First-principles data

When the etch step (*O)SiF3 + H2S(g) → *OH + SiF3(SH)(g) (H2S breaking the last Si-O back bond; once the site has reacted with 2 HF) on a-SiO$_{2}$ with 4.1 surface OH sites per nm² (surface Si with pre-reaction bonds to F of 1.56, 1.57 and 1.57 Å and to O of 1.60 Å, of which the 1.60 Å one breaks, lateral cell area 1.45 nm²) is calculated with HSE06-D3(BJ)//r2SCAN+rVV10 with a CCSD(T) cluster correction (remark: not checked against measurements; a better way to the gas may need less; one patch of a glass that a learned potential made; one site of one small amorphous model; the surface is metastable, as it has a lower form), the desorption energy of the gas-phase product is 0.52 eV.
We ran scalar-relativistic LDA on an isolated system of one neutral fluorine atom and one neutral osmium atom (lowest electronic state found, relative to the separated-atom limit) (remark: not checked against measurements; lacks spin-orbit coupling, which matters here) and found that its potential energy of interaction with the atoms 1.4 Å apart is 0.259 eV, its potential energy of interaction with the atoms 1.5 Å apart is -3.085 eV and its potential energy of interaction with the atoms 1.6 Å apart is -4.788 eV.